First-principles data

## Ga hopping along Si⁴⁺-O-Si⁴⁺ in amorphous SiO2, model A (across 1: Si-O-Si 119°)
HSE06 (CP2K, on relaxed structures, arrangements: 3, mesh: 1, spin orbit: False) results
energy change ΔE of the diffusion jump: -0.250 eV

## Σ9(114) tungsten grain boundary with phosphorus in interstice 1 and carbon in interstice 3
PET-MAD (a learned potential) results
segregation energy normalized by the number of defects: -2.33 eV
EGB: -1.11 J m-2
volume expansion per unit boundary area: 0.811 Å

## Si-doped W Σ3(112) GB (substitution at the compact site)
r2SCAN (VASP, on a learned potential's structure, cutoff ev: 450, mesh ang: 32, semicore: True) results
segregation energy normalized by the number of defects: -0.27 eV
EGB: 0.5 J m-2

## oxygen on a monolayer of Pt on Ir(111), after 3 L of O2 at 350 K
kinetic Monte Carlo on r2SCAN (our DFT code) results
O* coverage: 0.00 ML

## S-decorated (21-30) grain boundary of Ru (interstitial site no. 1)
DFT-r2SCAN results
volume expansion per unit boundary area: 0.578 Å
specific GB resistivity γ: 0.871 fΩ m²

## S_Ge on the film side of the a-Ti0.62(Si,Ge)0.38/Si0.5Ge0.5 interface (site 6, coordinated by 7 Ti and 2 Si, sample 4)
DFT-r2SCAN results
volume expansion caused by the dopant: -2.17 Å³
energy retained once the dopant has been removed: 0.00056 eV
magnitude of the residual volume change after removing the dopant: 0.049 Å³

## Se hopping along Si⁰-Si²⁺-O at a Si(001)/SiO2 interface, model A (entry 30: Si-Si 2.39 Å, Si-O-Si 141°)
HSE06 (VASP, on a learned potential's structure, mesh: 2) results
energy change ΔE of the diffusion jump: 0.960 eV

## a Σ5(310) grain boundary in Cu with its roomy atom taken out, in a 2-fold cell
r2SCAN (CP2K, on a learned potential's structure, f shell: True, mesh ang: 28, transmission mesh ang: 130) results
specific GB resistivity γ: 0.251 fΩ m²

## As for Si in plane 2 (site 4, with 4 Si as neighbours) at a contact of amorphous Mo0.33Si0.67 on Si, sample 2
DFT-r2SCAN results
volume expansion caused by the dopant: 5.36 Å³
energy retained once the dopant has been removed: -0.019 eV
magnitude of the residual volume change after removing the dopant: 2.3 Å³

## monolayer Al/W(110) surface with adsorbed oxygen
the mean of r2SCAN and BEEF-vdW results
O adatom adsorption energy (1/4 ML): -4.50 eV
ΔE_ads(O, 1/4 → 1/2 ML): -4.30 eV
differential O chemisorption energy (1/2 → 1 ML): -5.00 eV
Δφ(θ = 1/4 ML): 0.05 eV
perpendicular O–substrate stretch at θ = 1/4 ML: 454 cm^-1
energy change ΔE for reversing the order of the top two layers beneath an oxygen adlayer: 1.1 eV atom⁻¹

## a Σ13(510) grain boundary in Mo with its tight atom taken out
r2SCAN (VASP, on a learned potential's structure, cutoff ev: 450, mesh ang: 45, semicore: True) results
segregation energy normalized by the number of defects: -2.96 eV
EGB: 2.02 J m-2

## O adsorbed on a Re/Ir/Re(0001) sandwich structure strained by +6%
r2SCAN (VASP, four layers) results
differential O chemisorption energy (1/2 → 1 ML): -3.47 eV

## substitutional antimony impurity at the a-Ni0.50(Si,Ge)0.50-on-Si0.5Ge0.5 contact (sample 4, atomic plane 5, Si site 2, first shell of 3 Ge and 1 Si)
HSE06+SOC results
dopant segregation energy referenced to the bulk: -0.68 eV
ΔΦBn: -1.08 eV

## Sb for Si in plane 2 (site 4, with 1 Co and 4 Si as neighbours) at a contact of amorphous Co0.50Si0.50 on Si, sample 2
r2SCAN (VASP, relaxed) results
dopant segregation energy referenced to the bulk: -0.86 eV
ΔΦBn: -0.290 eV
volume expansion caused by the dopant: 9.53 Å³

## Ru (10-12) grain boundary with O at interstitial site 1, substitutional C at the loose site and substitutional S at the tight site
LDA (CP2K, on a learned potential's structure) results
specific GB resistivity γ: 1.066 fΩ m²

## substitutional phosphorus impurity at the a-Ti0.33(Si,Ge)0.67-on-Si0.5Ge0.5 contact (sample 3, atomic plane 3, Si site 1, first shell of 1 Ge and 3 Si)
DFT-r2SCAN results
volume expansion caused by the dopant: -3.08 Å³
energy retained once the dopant has been removed: 0.00088 eV
magnitude of the residual volume change after removing the dopant: 0.13 Å³